r²SCAN run on Li2HfPt2Ag (space group P4/mmm) finished: electrical resistivity due to phonon scattering at 300 K in the direction of highest conductivity, calculated with r²SCAN = 8.06 μΩ-cm, resistivity anisotropy ρ_max/ρ_min (r2SCAN) = 1.36, phonon contribution to the resistivity at 77 K (Ziman formula, r2SCAN meta-GGA) = 1.84 μΩ-cm, r2SCAN phonon-limited TCR at 300 K = 0.351 % per K, Drude relaxation time at 300 K (r2SCAN) = 17.4 fs, unscreened plasma frequency ωp from the r²SCAN functional = 5.63 eV
r²SCAN run on tetragonal Dy₂Au₂In (space group P4/mbm, #127) finished: electrical resistivity due to phonon scattering at 300 K in the direction of highest conductivity, calculated with r²SCAN = 29.18 μΩ-cm, resistivity anisotropy ρ_max/ρ_min (r2SCAN) = 2.57, phonon contribution to the resistivity at 77 K (Ziman formula, r2SCAN meta-GGA) = 11.06 μΩ-cm, r2SCAN phonon-limited TCR at 300 K = 0.340 % per K, electron momentum relaxation time at 300 K (Drude model) = 6.4 fs, unscreened plasma frequency ωp from the r²SCAN functional = 3.95 eV
r²SCAN run on tetragonal DySc₂Ru₂Ir (space group P4/mmm, #123) finished: electrical resistivity due to phonon scattering at 300 K in the direction of highest conductivity, calculated with r²SCAN = 5.32 μΩ-cm, resistivity anisotropy ρ_max/ρ_min (r2SCAN) = 1.06, resistivity due to phonon scattering at 77 K, calculated with Ziman's formula = 0.91 μΩ-cm, r2SCAN phonon-limited TCR at 300 K = 0.360 % per K, Drude relaxation time at 300 K (r2SCAN) = 24.4 fs, unscreened plasma frequency ωp from the r²SCAN functional = 6.03 eV
r²SCAN run on rhombohedral Sc₄Mg₉N₃ (space group R3̄m, #166) finished: electrical resistivity due to phonon scattering at 300 K in the direction of highest conductivity, calculated with r²SCAN = 9.93 μΩ-cm, resistivity anisotropy ρ_max/ρ_min (r2SCAN) = 15.06, phonon contribution to the resistivity at 77 K (Ziman formula, r2SCAN meta-GGA) = 1.33 μΩ-cm, r2SCAN phonon-limited TCR at 300 K = 0.412 % per K, Drude relaxation time at 300 K (r2SCAN) = 22.9 fs, unscreened plasma frequency ωp from the r²SCAN functional = 3.85 eV
r²SCAN run on monoclinic Li₂Pt₂As (space group C2/c, #15) finished: electrical resistivity due to phonon scattering at 300 K in the direction of highest conductivity, calculated with r²SCAN = 12.94 μΩ-cm
r²SCAN run on trigonal Li₆Al₂Si (space group P3̄m1, #164) finished: electrical resistivity due to phonon scattering at 300 K in the direction of highest conductivity, calculated with r²SCAN = 16.90 μΩ-cm, resistivity anisotropy ρ_max/ρ_min (r2SCAN) = 3.86, phonon contribution to the resistivity at 77 K (Ziman formula, r2SCAN meta-GGA) = 2.46 μΩ-cm, r2SCAN phonon-limited TCR at 300 K = 0.401 % per K, Drude relaxation time at 300 K (r2SCAN) = 13.7 fs, unscreened plasma frequency ωp from the r²SCAN functional = 3.99 eV
r²SCAN run on NaCl-type dysprosium antimonide finished: electrical resistivity due to phonon scattering at 300 K in the direction of highest conductivity, calculated with r²SCAN = 21.99 μΩ-cm, resistivity anisotropy ρ_max/ρ_min (r2SCAN) = 1.00, resistivity due to phonon scattering at 77 K, calculated with Ziman's formula = 3.78 μΩ-cm, r2SCAN phonon-limited TCR at 300 K = 0.354 % per K, Drude relaxation time at 300 K (r2SCAN) = 41.3 fs, unscreened plasma frequency ωp from the r²SCAN functional = 2.32 eV
r²SCAN run on Hf3RuOs2 (space group P4/mmm) finished: electrical resistivity due to phonon scattering at 300 K in the direction of highest conductivity, calculated with r²SCAN = 4.89 μΩ-cm, resistivity anisotropy ρ_max/ρ_min (r2SCAN) = 1.00, phonon contribution to the resistivity at 77 K (Ziman formula, r2SCAN meta-GGA) = 0.69 μΩ-cm, r2SCAN phonon-limited TCR at 300 K = 0.366 % per K, electron momentum relaxation time at 300 K (Drude model) = 62.1 fs, unscreened plasma frequency ωp from the r²SCAN functional = 4.01 eV
r²SCAN run on orthorhombic HfGeSi (space group Cmcm, #63) finished: electrical resistivity due to phonon scattering at 300 K in the direction of highest conductivity, calculated with r²SCAN = 14.40 μΩ-cm, resistivity anisotropy ρ_max/ρ_min (r2SCAN) = 3.64, phonon contribution to the resistivity at 77 K (Ziman formula, r2SCAN meta-GGA) = 2.47 μΩ-cm, r2SCAN phonon-limited TCR at 300 K = 0.384 % per K, Drude relaxation time at 300 K (r2SCAN) = 15.1 fs, unscreened plasma frequency ωp from the r²SCAN functional = 4.04 eV
r²SCAN run on rhombohedral Ti₃B₂C₂ (space group R3̄m, #166) finished: electrical resistivity due to phonon scattering at 300 K in the direction of highest conductivity, calculated with r²SCAN = 8.93 μΩ-cm, resistivity anisotropy ρ_max/ρ_min (r2SCAN) = 1.04, phonon contribution to the resistivity at 77 K (Ziman formula, r2SCAN meta-GGA) = 0.26 μΩ-cm, r2SCAN phonon-limited TCR at 300 K = 0.558 % per K, Drude relaxation time at 300 K (r2SCAN) = 36.6 fs, unscreened plasma frequency ωp from the r²SCAN functional = 3.82 eV
r²SCAN run on cubic NiBeP (space group F4̄3m, #216) finished: electrical resistivity due to phonon scattering at 300 K in the direction of highest conductivity, calculated with r²SCAN = 18.92 μΩ-cm, resistivity anisotropy ρ_max/ρ_min (r2SCAN) = 1.00, phonon contribution to the resistivity at 77 K (Ziman formula, r2SCAN meta-GGA) = 2.83 μΩ-cm, phonon-limited TCR at 300 K = 0.383 % per K, Drude relaxation time at 300 K (r2SCAN) = 4.9 fs, unscreened plasma frequency ωp from the r²SCAN functional = 7.26 eV
r²SCAN run on YB4 (space group P4/mbm) finished: electrical resistivity due to phonon scattering at 300 K in the direction of highest conductivity, calculated with r²SCAN = 12.29 μΩ-cm, resistivity anisotropy ρ_max/ρ_min (r2SCAN) = 1.91, resistivity due to phonon scattering at 77 K, calculated with Ziman's formula = 1.56 μΩ-cm, r2SCAN phonon-limited TCR at 300 K = 0.482 % per K, Drude relaxation time at 300 K (r2SCAN) = 24.0 fs, unscreened plasma frequency ωp from the r²SCAN functional = 3.36 eV
r²SCAN run on cubic Sc₆Zr₂N₇ (space group Fm3̄m, #225) finished: electrical resistivity due to phonon scattering at 300 K in the direction of highest conductivity, calculated with r²SCAN = 19.64 μΩ-cm, resistivity anisotropy ρ_max/ρ_min (r2SCAN) = 1.00, resistivity due to phonon scattering at 77 K, calculated with Ziman's formula = 0.73 μΩ-cm, r2SCAN phonon-limited TCR at 300 K = 0.505 % per K, Drude relaxation time at 300 K (r2SCAN) = 16.0 fs, unscreened plasma frequency ωp from the r²SCAN functional = 3.95 eV
r²SCAN run on half-Heusler MgCuSb (space group F-43m) finished: electrical resistivity due to phonon scattering at 300 K in the direction of highest conductivity, calculated with r²SCAN = 25.88 μΩ-cm, resistivity anisotropy ρ_max/ρ_min (r2SCAN) = 1.00, phonon contribution to the resistivity at 77 K (Ziman formula, r2SCAN meta-GGA) = 4.33 μΩ-cm, r2SCAN phonon-limited TCR at 300 K = 0.358 % per K, Drude relaxation time at 300 K (r2SCAN) = 39.6 fs, unscreened plasma frequency ωp from the r²SCAN functional = 2.18 eV
r²SCAN run on hexagonal Zr₂BeB₃ (space group P6/mmm, #191) finished: electrical resistivity due to phonon scattering at 300 K in the direction of highest conductivity, calculated with r²SCAN = 10.20 μΩ-cm, resistivity anisotropy ρ_max/ρ_min (r2SCAN) = 1.46, phonon contribution to the resistivity at 77 K (Ziman formula, r2SCAN meta-GGA) = 0.67 μΩ-cm, phonon-limited TCR at 300 K = 0.495 % per K, Drude relaxation time at 300 K (r2SCAN) = 18.5 fs, unscreened plasma frequency ωp from the r²SCAN functional = 4.81 eV
r²SCAN run on orthorhombic Cu₄Te₅Se (space group Pmmn, #59) finished: electrical resistivity due to phonon scattering at 300 K in the direction of highest conductivity, calculated with r²SCAN = 55.67 μΩ-cm